compound, space group, system, experiment, functional, remark, result
MgCu₃Zn₂ intermetallic, "P6₃/mmc, #194", "(101̄0)-oriented surface, 10.8 Å slab", -, WC, doubtful: it includes the strain energy of another functional's geometry, surface energy σ 2.01 J m⁻²
Sc₈FeCu₂ intermetallic, "C2/m, #12", "(110)-oriented surface, 8.9 Å slab", -, PBEsol, -, surface energy σ 1.50 J m⁻²
ordered Sn₀.₁₂₅Ge₀.₈₇₅Se₀.₁₂₅Te₀.₈₇₅, "P1, #1", "neutral Ge vacancy (site 6 of 7), 32-atom supercell, elemental reference states", -, PBEsol, -, formation enthalpy 0.56 eV
LaRuSn, -, "(001) film, about 10 Å thick (on the ordered crystal's own axes), with Y for the outermost La", -, HSE06, -, calculated energy band gap 0.00 eV
Mg₂SiO₄, "P3̄m1, #164", "Se-on-Si substitution, 1 of 6 replaced", "undoped Mg2SiO4 (forsterite, olivine, Pnma): band gap 8.8 eV (approximate)", PBEsol, -, calculated largest energy gap near the Fermi level 3.273 eV; calculated energy gap between occupied and unoccupied states 3.273 eV
rubidium thulium oxide (RbTmO₂), "R3̄m, #166", "(112̄0)-oriented surface, 3.4 Å slab", -, PBEsol, -, surface energy σ 0.74 J m⁻²
AgBiSF₂, "Cmcm, #63", "(100)-oriented surface, 5.7 Å slab", -, HISS+SOC, -, electron affinity (EA) 3.86 eV
NaTaOCl₄, -, "neutral Ta vacancy in a sheet, simulation box of 28 atoms", -, HSEsol, -, calculated largest energy gap near the Fermi level 3.051 eV; calculated energy gap between occupied and unoccupied states 0.821 eV; total spin magnetic moment of the cell 1 μB; largest on-site spin moment 0.364 μB
SrZnO2, R-3m, "(11-20) surface, 7.6 Å film", -, HSE06, -, surface energy σ 0.51 J m⁻²
InCu5Ga2, I4/mmm, -, -, mBEEF, doubtful: it includes the strain energy of another functional's geometry, alloy formation enthalpy from the Pm3̄m parent compounds In₃Ga and Cu₃Ga 88.42 meV/atom
BaB₂SiSe₆, "P1, #1", "neutral Se vacancy (site 1 of 6), 30-atom supercell, elemental reference states", -, PBEsol, -, formation enthalpy 2.02 eV
chromium gallium aluminum oxide (CrGa₂AlO₆), "R3, #146", "neutral Ga vacancy (site 1 of 2), 40-atom supercell, elemental reference states", -, HSE06, doubtful: it includes the strain energy of another functional's geometry, formation enthalpy 7.41 eV
ordered Cd₀.₈Zn₀.₂S₀.₈Te₀.₂, "Cm, #8", -, -, HISS, doubtful, calculated largest energy gap near the Fermi level 0.860 eV
Sc₂MnPd₉ intermetallic, "P4/mmm, #123", "Hf-on-Sc substitution, 1 of 4 replaced", -, r²SCAN+rVV10, -, density of states N(E) averaged over approximately EF ± 0.4 eV 0.676 states/eV per atom; DOS spin polarization near EF -1.48 %; total spin magnetic moment of the cell 9.476 μB; largest on-site spin moment 4.309 μB
Pt, -, "(311)-oriented surface, 9.5 Å slab", Pt (Fm-3m): mean surface energy 2.28 J/m² (at the melting point), r²SCAN+SOC, -, surface energy σ 2.02 J m⁻²
cobalt nickel boride (Co₃NiB₄), "Cm, #8", -, -, LDA, doubtful: it includes the strain energy of another functional's geometry, alloy formation enthalpy from the Cmcm parent compounds CoB and NiB -5.355 meV/atom
CaVAs₂O₈, "C2/m, #12", "(100)-oriented surface, 8.0 Å slab", -, r²SCAN, doubtful: it includes the strain energy of another functional's geometry, surface energy σ 0.98 J m⁻²
hafnium aluminum nitride (Hf₃AlN), "Cmcm, #63", "Pb-on-Hf substitution (14-fold site), 1 of 18 replaced", -, HSE06, -, density of states N(E) averaged over approximately EF ± 0.4 eV 0.417 states/eV per atom
La5AuSn2, Pbam, -, -, r²SCAN, -, lattice constant a 8.362 Å; lattice parameter b 13.02 Å; c-axis lattice parameter 4.880 Å
ordered Cs₀.₇₅K₀.₂₅NaSe₀.₅Te₀.₅, "I4mm, #107", -, -, PBEsol+D3(BJ), -, directionally averaged hole effective mass (harmonic mean) 0.965 m_e
GaAl₅P₃As₃, "Pm, #6", -, -, PBEsol, -, calculated largest energy gap near the Fermi level 1.233 eV; calculated energy gap between occupied and unoccupied states 1.233 eV
NaGeSbO₅, "C2/c, #15", "S-on-O substitution (site 2 of 3), 1 of 20 replaced", -, HSE06, -, substitutional energy 3.05 eV
Ga₆SbAs₅, "P31m, #157", -, -, PET-MAD-S 1.6 (machine-learned potential), -, "elastic constant C44 32.11 GPa; polycrystalline Poisson's ratio ν (Hill average) 0.235; hardness (Vickers, empirical estimate) 5.913 GPa; speed of sound (longitudinal, polycrystalline) 4.610 km s⁻¹; aggregate shear-wave velocity VS 2.712 km s⁻¹; Debye temperature from elastic wave velocities 311.2 K"
iridium bismuth oxide (IrBiO₄), -, "(001)-cut slab, thickness t ≈ 7 Å (ordered-cell indices)", -, HSE06, -, work function Φ 5.58 eV
cubic double perovskite Sr₂AlNbO₆, -, "In-on-Al substitution, 1 of 4 replaced", -, r²SCAN, -, lattice constant a 7.880 Å; average of the 6 shortest interatomic distances from the doping site 2.077 Å; volumetric strain based on volume per atom 3.595 %
Sc₅Ru₄Rh intermetallic, "P4/mmm, #123", "(101)-oriented surface, 9.3 Å slab", -, HISS, doubtful: it includes the strain energy of another functional's geometry, surface energy σ 2.47 J m⁻²
monoclinic HfO2, P21/c, "(110) surface, 3.6 Å film", -, HSE06, -, surface energy σ 1.19 J m⁻²
WMnPd14, P4/mmm, "neutral Pd vacancy (site 2 of 5), 32-atom cell", -, r²SCAN+rVV10, -, density of states N(E) averaged over approximately EF ± 0.4 eV 1.004 states/eV per atom; DOS spin polarization near EF -3.86 %; total spin magnetic moment of the cell 9.309 μB; largest on-site spin moment 4.214 μB
sodium silver chloride (Na₂AgCl₃), "I4/mmm, #139", -, -, PET-MAD-S 1.6 (machine-learned potential), without LO-TO splitting, maximum zone-center phonon frequency (no LO-TO splitting) 185 cm-1
Ca₂LaGa₆ intermetallic, "P6/mmm, #191", "(101̄0)-oriented surface, 12.7 Å slab", -, WC, -, work function Φ 3.85 eV
ordered CuInSe₀.₅S₁.₅, "C2, #5", -, -, r²SCAN, -, bulk modulus B 70 GPa
Ge₂BiGaTe₅, "R3m, #160", "neutral Ge on the Bi site, simulation box of 36 atoms", -, HSE03, doubtful, density of states N(E) averaged over approximately EF ± 0.4 eV 0.262 states/eV per atom